* clean Si(001)-(2×1), reaction SiHCl3(g) → SiCl3* + H* (dissociative adsorption) at neighbouring atoms of two dimers in one row (bare Si and bare Si), 2.36 nm² supercell: r²SCAN+rVV10 ZPE correction to the activation barrier, relative to the adsorbed state -0.05 eV, ZPE contribution to the saddle-point energy relative to the separated reactants -0.04 eV, zero-point vibrational energy (ZPVE) correction to the adsorption energy of the reactant before it reacts 0.01 eV